Calculated properties

We ran vdW-DF2 on tetragonal F4OW [No. 79] (remark: without LO-TO splitting) and found that its highest zone-center phonon frequency is 838 cm-1.
When hexagonal In2IrMg4Pt [No. 187] is calculated with DFT (PBEsol), the lowest optical phonon at the zone centre (negative if imaginary) is 53.55 cm⁻¹.
When SrPtH2 [R-3m] is calculated with DFT (PBEsol), the mean electron effective mass is 0.32 m_e.
We ran rev-vdW-DF2 on Zr2TaRu6Sn3 [Cmmm] (remark: doubtful: it includes the strain energy of another functional's geometry) and found that its formation energy is -0.25 eV/atom.